{"compound": "Br-covered Si(001)-2×1", "system": "neutral Sn atom on Si's site, 2.36 nm² surface cell", "method": "HSE06-D3(BJ)//r2SCAN+rVV10", "remark": "r2SCAN+rVV10 missed its lab check", "E(top layer) − E(layer 9) [eV]": -0.21, "segregation energy from the ninth to the second atomic layer, negative if favourable [eV]": -0.08, "E_seg(9→3), inter-row site, negative = favourable [eV]": -0.22, "E(layer 3, under a dimer row) − E(layer 9) [eV]": 0.09, "segregation energy from layer 9 to layer 4 (between dimer rows), negative if favorable [eV]": -0.19, "segregation energy from layer 9 to layer 4 (beneath a dimer row), negative if favorable [eV]": 0.14}
{"compound": "hexagonal TaB₂ (tantalum boride)", "space_group": "P6/mmm", "system": "substitutional zirconium on the tantalum site (Zr_Ta)", "method": "r²SCAN", "remark": "not checked against measurements; the ideal crystal is unstable in this method", "Zr impurity formation energy, referenced to bulk Zr and bulk Ta [eV]": -1.20}
{"compound": "oxygen adatom on CO-precovered iridium (211) (9.1 × 10¹⁴ CO per cm²)", "system": "surface cell area 1.09 nm²", "method": "rev-vdW-DF2", "d(O_ads–Ir_surf), shortest [Å]": 1.92}
{"compound": "sapphire (Al₂O₃)", "system": "nitrogen interstitial (Nᵢ), M_tot = 1 μ_B at q = 0, M_tot = 0 μ_B at q = -1, metastable state at q = -1", "method": "r²SCAN", "remark": "such values missed their lab check", "Franck–Condon relaxation energy in charge state 0 after a vertical transition from charge state -1 [eV]": 1.52, "Huang–Rhys factor on the q = 0 potential energy surface, starting from the q = -1 structure": 22, "effective phonon frequency ħΩ for charge state 0 in the 0/-1 configuration coordinate diagram [meV]": 61, "Franck–Condon relaxation energy in charge state -1 after a vertical transition from charge state 0 [eV]": 1.56, "Huang–Rhys factor on the q = -1 potential energy surface, starting from the q = 0 structure": 23, "effective phonon frequency ħΩ for charge state -1 in the 0/-1 configuration coordinate diagram [meV]": 61}
{"compound": "reaction AlH(CH3)2* → Al(CH3)2* + H* on Al-terminated θ-CuAl2(001) precovered with 2.2 hfac per nm²", "system": "1.83 nm² cell, hfac: hexafluoroacetylacetonate", "method": "rev-vdW-DF2", "remark": "the layer has a lower arrangement that the search missed; counts from the reactant's rearranged layer; the search may have missed a lower arrangement of the layer", "d_TS(Al-H), breaking bond [Å]": 2.79, "rigid-slab imaginary frequency at the first-order saddle point, given as a positive number [cm-1]": 584, "Q_ads^TS (Bader, net) [e]": -0.73, "change in forward activation energy on including zero-point energy [eV]": -0.08}
{"compound": "4H-SiC(0001) with a monolayer of OH bonded atop the surface Si atoms, one per Si", "system": "reaction O-H* + ZnEt2 → O-ZnEt* + C2H6 (first ligand exchange), 0.98 nm² supercell", "method": "HSE06-D3(BJ)//r2SCAN+rVV10", "remark": "not checked against measurements; on the hexagonally stacked one of this polytype's two terraces", "adsorption energy E_ads of the reactant (negative = exothermic) [eV]": -0.54, "overall reaction energy ΔE (isolated reactants → isolated products) [eV]": -1.78, "ΔE (separated reactants → adsorbed products, before desorption) [eV]": -2.04, "desorption energy of the gas-phase product [eV]": 0.26}
{"compound": "wurtzite BeO", "system": "hafnium interstitial (Hfᵢ), minimum-energy geometry along the jump path", "method": "PBEsol", "remark": "a rival form or path lies close; not checked against measurements", "defect relaxation volume in charge state +2 at E_F = E_VBM [Å^3]": 24.6, "V_rel (q = +2, E_F = CBM) [Å^3]": 40.0}
{"compound": "rock salt MgO", "system": "substitutional hafnium on the magnesium site (Hf_Mg), net charge: +1, unpaired electrons: 1", "method": "r2SCAN + T-matrix", "remark": "not checked against measurements; the defect's scattering is probably a little low; a charged defect's resonance can depend on the cell's size; leaves out scattering by the defect's spin or reorientation", "lowest resonance frequency of phonon scattering from scattering phase shifts, sharp and broad resonances alike [THz]": 3.8}
{"compound": "amorphous In-Ga-Zn oxide (In:Ga:Zn = 2:1:2)", "system": "Ga atom (bonded to 5 O; 2.49 Å from the defect) at interstitial H (charge +1; as a hydroxyl; nearest metals Ga at 2.5 Å, Ga at 2.5 Å, Zn at 2.6 Å, In at 2.7 Å and In at 2.7 Å)", "method": "LAK on r2SCAN geometries", "remark": "such values missed their lab check; a learned potential made the glass; includes a lasting rearrangement of the glass", "⁷¹Ga NMR quadrupolar coupling parameter C_Q [MHz]": -12.0}
{"compound": "α-cristobalite SiO2(101) with 4.9 single silanols per nm²", "system": "loss peak (mostly the O-H stretch of weakly hydrogen-bonded OH bonded to Si) in the infrared difference spectrum (after less before, reacting groups only, field normal to the surface, 20 cm-1 line width) of the step O-Ru(C5H5)* + HCOOH → O-Ru(O2CH)* + CpH (earlier: RuCp2 binds at O-H and loses Cp as CpH), 1.6 nm² cell", "method": "r2SCAN+rVV10", "remark": "not checked against measurements; the product may have lower forms", "integrated IR intensity of a single line as high as the loss peak, per cell [km/mol]": 16}
{"compound": "thermal ALD of TiSi2 on Si/Ti-terminated C54-TiSi2(131) (axes a < b < c) from Ti(CH3CH(CH3)O)4, then SiH4", "system": "doses: 10 Pa for 2 s then 100 Pa for 10 s, with 5 s purges", "method": "a mean-field microkinetic model on r2SCAN+rVV10//rev-vdW-DF2 (worse than guessing on published processes)", "remark": "this model missed its lab check; growth from the precursor alone may be false; the model has no sink for the precursor's carbon, so any that stays limits growth; saturation is unsure, as dense layers rebuild the surface; no growth of TiSi2, with solid SiC favoured; that may be false, as this functional puts deposition too far uphill", "net Si growth per cycle at 100 °C [atoms/nm²]": 0.00, "net Ti growth per cycle at 100 °C [atoms/nm²]": 0.00, "net Si growth per cycle at 200 °C [atoms/nm²]": 0.00, "net Ti growth per cycle at 200 °C [atoms/nm²]": 0.00, "net Si growth per cycle at 400 °C [atoms/nm²]": 0.00, "net Ti growth per cycle at 400 °C [atoms/nm²]": 0.00}
{"compound": "an O vacancy near the interface of amorphous La2O3 on amorphous HfO2", "system": "1.2 Å into the amorphous HfO2 from interface 2, at a site bonded to 3 Hf + 1 La", "method": "HSE06", "remark": "one site in one model; a metastable level; the glass itself may hold the carrier; a lower structure may be missing; this method missed its lab check", "+2/+1 trap level above the valence band edge of amorphous La₂O₃ [eV]": 4.11, "CTL (+2/+1) depth below the a-La₂O₃ CBM [eV]": 0.62, "+2/+1 trap level above the valence band edge of amorphous HfO₂ [eV]": 4.85, "CTL (+2/+1) depth below the a-HfO₂ CBM [eV]": 0.71}
{"compound": "H₁₂Si₁₀₈ model of a-Si:H with 10% H", "system": "reaction Si-Si + H2S → Si-SH + H-Si of one molecule with one Si-Si bond, at one 2.29 Å bond picked as typical, with the attacked Si bonded to 1 H and 3 Si, and the leaving Si to 4 Si at angles of 103°, 113° and 123° to the bond, at the transition state", "method": "r2SCAN+rVV10", "remark": "a learned potential made the glass; the attacked bond doesn't fully break", "partial charge of the attacked silicon from Bader analysis [e]": 0.56, "Bader charge of the leaving silicon [e]": -0.22, "net Bader charge on the reacting molecule's S [e]": -0.42, "Bader charge of the transferred hydrogen [e]": -0.18}
{"compound": "a-GaZnO (Ga:Zn = 1:1)", "system": "O atom (neighbours Ga at 1.83 Å (which has 4 O), Ga at 1.87 Å (4 O), Zn at 2.07 Å (4 O)), defect-free, melt-quenched sample 6, broadened by 1 eV, energy scale aligned to the experimental peak of ZnO", "method": "LAK with a full core hole on r2SCAN geometries", "remark": "not checked against measurements; a learned potential made the glass", "X-ray absorption cross section at the single peak of the oxygen K edge [Mb]": 1.41}
{"compound": "individual Al atom on an uncovered InAs(110) substrate", "method": "transition-state theory on PBEsol with r2SCAN+rVV10's prefactor", "remark": "the same calculation in r2SCAN+rVV10 missed its lab check on barriers; the adatom is metastable, as it's lower once it enters or rearranges the surface", "adatom hop rate per path along the easy diffusion direction at 25 °C [s⁻¹]": 5300, "adatom hop rate per path along the easy diffusion direction at 100 °C [s⁻¹]": 340000, "adatom hop rate per path along the easy diffusion direction at 250 °C [s⁻¹]": 3.9e+07, "adatom hop rate per path along the easy diffusion direction at 400 °C [s⁻¹]": 5.4e+08}
{"compound": "gaseous Fe(CO)4(PMe3)", "system": "name: tetracarbonyl(trimethylphosphine)iron", "method": "ωB97M-V//ωB97X-D3(BJ)", "remark": "not checked against measurements; the double hybrid and the other functionals disagree", "IP_vert [eV]": 7.34, "AIE [eV]": 6.49, "adiabatic electron affinity EA_ad (anion fragments into a weakly bound complex) [eV]": 0.36}
{"compound": "a-InZnO (In:Zn = 2:1)", "system": "O atom (bonded to 1 In and 3 Zn at 1.93 to 2.35 Å), non-defective cell, melt-quench realization 7", "method": "HSE06 on r2SCAN geometries", "remark": "such values missed their lab check; a learned potential made the glass", "oxygen-17 quadrupolar coupling C_Q [MHz]": 0.54}
{"compound": "one H captured at an O vacancy in the amorphous phase of In₂O₃ (cells of 150 atoms)", "method": "DD-PBE0", "remark": "a learned potential made the glass; not checked against measurements; leaves out sites that trap nothing; some of its traps are shallow in r2SCAN, and may ionise in a larger cell", "site-to-site standard deviation of the +1/-1 thermodynamic transition level [eV]": 0.49, "standard deviation of the (+1/-1) charge transition level over sites, after any downhill hop in each charge state [eV]": 0.39}
{"compound": "near-interface O vacancy complexed with 2 H atoms at HfO₂/Ge(001)", "system": "a-HfO₂, 0.4 Å from interface 1 = upper Ge(001) surface in contact with HfO₂", "method": "HISS", "remark": "one site in one model; the passivant doesn't stay bonded at the defect; not checked against measurements", "defect passivation energy with chemical potentials set by H₂ molecules (Fermi energy at Ge midgap, negative if exothermic) [eV]": -1.74}
{"compound": "Pt_2 cluster on W(110) with a 1/2 ML (2×1) O overlayer in threefold hollows", "method": "r2SCAN+rVV10", "remark": "this method missed its lab check; reactions weren't searched for, so a lower one may exist", "energy of the configuration with broken surface bonds relative to the lowest-energy intact one [eV]": -0.23}
{"compound": "near-interface As vacancy in Al₂O₃/In₀.₅Ga₀.₅As(110)", "system": "3.1 Å into the In0.5Ga0.5As from interface 1, the upper (110) face of In0.5Ga0.5As against Al2O3, at a site bonded to 2 Ga + 2 In, Fermi level at the VBM of In0.5Ga0.5As, against grey As", "method": "HSE06", "remark": "one site in one model; not converged with the cell's size; not checked against measurements", "E^f (q = +1) [eV]": 1.35}
{"compound": "gaseous SiF3(NH2)", "system": "name: aminotrifluorosilane", "method": "binary-encounter-Bethe (BEB) theory on Hartree-Fock orbitals with an ωB97M-V threshold", "remark": "this method missed its lab check", "total electron-impact ionization cross section at the peak [Å²]": 7.06}
{"compound": "wurtzite CdS", "space_group": "P6₃mc", "system": "substitutional rhenium on the cadmium site (Re_Cd)", "method": "r2SCAN+rVV10 with HSE06 band edges", "remark": "spin-orbit coupling matters here, and is left out; less sure for a partly filled d or f shell; an unsure finite-size correction", "(2+/3+) CTL above the VBM [eV]": 0.48, "(2+/3+) CTL below the CBM [eV]": 1.74}
{"compound": "Sn substituting for Ni at the (011) twin boundary in MnP-type NiSi", "system": "substituting on the most compressed Ni site, one solute atom per 0.66 nm²", "method": "r²SCAN", "remark": "not checked against measurements", "energy change on moving the solute from a substitutional site in bulk NiSi to the segregation site [eV]": -0.16}
{"compound": "the gas-phase ion-pair formation e⁻ + BMe3(NHMe2) → BMe2(NHMe2)⁺ + CH3⁻ + e⁻", "method": "ωB97M-V//ωB97X-D3(BJ)", "remark": "not checked against measurements", "minimum energy thermochemically required for the reaction at 0 K [eV]": 8.25}
{"compound": "bilayer of WSiGeN4 (N-Si-N-W-N-Ge-N from the bottom) on MoSi2N4 in AbBcBbA CbBaBbC stacking", "system": "bottom-up stacking notation, uppercase anions, strained into a commensurate 1×1 cell", "method": "optB86b-vdW", "remark": "not checked against measurements", "calculated band-gap energy [eV]": 1.35}
{"compound": "beta-Ga2O3", "space_group": "C2/m", "system": "Be on Ga's site next to C on O's site, charge +1, on the O site with 3 Ga at 1.84 to 1.94 Å and the Ga site with 4 O at 1.84 to 1.87 Å, atom: O with 1 C at 1.28 Å and 1 Ga at 1.97 Å, 1.3 Å from the defect", "method": "PBEsol ΔSCF on r2SCAN geometries", "remark": "such values missed their lab check", "oxygen 1s core-electron binding energy minus its value at the same site in the defect-free lattice [eV]": 2.12, "O 1s core-level binding energy shift relative to the average over O sites in the perfect crystal [eV]": 1.90}
{"compound": "SiHCl₃(ads) → SiCl₃(ads) + H(ads) on Mo₃Si(110) (Si termination, Br precoverage 7.4 nm⁻²)", "system": "surface cell area 1.35 nm²", "method": "harmonic transition-state theory on optB88-vdW//rev-vdW-DF2", "remark": "the same calculation in rev-vdW-DF2 missed its lab check on clean surfaces' barriers; the layer rearranges into a higher form than its reference, and a lower one may exist; DFT didn't follow the whole path; may be too fast, as any rise to the separated fragments isn't counted", "log10 of the rate constant of the forward reaction in s⁻¹ at 200 °C": -3.5, "log10 of the rate constant of the forward reaction in s⁻¹ at 300 °C": -0.9, "log10 of the rate constant of the forward reaction in s⁻¹ at 400 °C": 1.0, "log₁₀ of the reaction probability per gas-surface collision at 300 °C, without blocking by the layer": -13.4}
{"compound": "monoclinic HfO₂", "space_group": "P2₁/c", "system": "substitutional osmium on the hafnium site (Os_Hf), charge 0, spin 1, about C1 symmetry, nucleus: O with 1 Os at 2.01 Å and 2 Hf at 2.11 to 2.16 Å, 2.01 Å from the atom with the most spin", "method": "HSE06", "Fermi contact hyperfine coupling a_iso of ¹⁷O [MHz]": -1.92, "electron–nuclear dipolar coupling constant T for ¹⁷O (A∥ = A_iso + 2T) [MHz]": -6.28, "¹⁷O quadrupolar coupling constant C_Q [MHz]": -4.66, "asymmetry parameter η": 0.05, "local spin population from Voronoi analysis [electrons]": 0.087, "PAW-sphere s spin population of the atom [electrons]": 0.001}
{"compound": "the gas-phase ion-pair formation e⁻ + S(OH)(OtBu) → S(OtBu)⁺ (as loosely held pieces) + OH⁻ + e⁻", "method": "PBE0-D3(BJ)//ωB97X-D3(BJ)", "remark": "not checked against measurements", "minimum energy thermochemically required for the reaction at 0 K [eV]": 9.23}
{"compound": "In substituting for one Zr atom at a depth of 1.1 Å in Si-terminated ZrSi₂(021)", "system": "unit-cell axes c < a < b, In not retained on the lattice site", "method": "rev-vdW-DF2", "height h of In above the top atoms of the bare surface [Å]": 0.29, "off-center displacement of In [Å]": 1.40, "distance between In and the closest Si atom [Å]": 2.63, "net charge on indium (Bader partitioning) [e]": 0.43, "largest shift in a host atom's position [Å]": 0.25}
{"compound": "baddeleyite (ZrO₂)", "system": "niobium-nitrogen pair (Nb_Zr–N_O), charge +1, spin 1/2, on the O site with 3 Zr at a mean 2.09 Å, about C1 symmetry, nucleus: N with 1 Nb at 2.02 Å and 2 Zr at 2.19 to 2.25 Å, part of the defect and with the most spin", "method": "HSE06", "remark": "this charge is never the stable one", "integrated p spin density inside the atomic PAW sphere [electrons]": 0.519}